rVV10 run on triclinic C₄H₂₀Cl₆Ir₂O₆ (P1̄) (remark: doubtful) finished: hole mass (harmonic mean over directions) = 8.399 m_e